{"formula": "Ag5AuIn2", "sg": "C222, No. 21", "xc": "DFT (r2SCAN)", "remark": "doubtful: it includes the strain energy of another functional's geometry", "formation energy referenced to the I4/mmm phases of Au3In and Ag3In [meV/atom]": -18.13}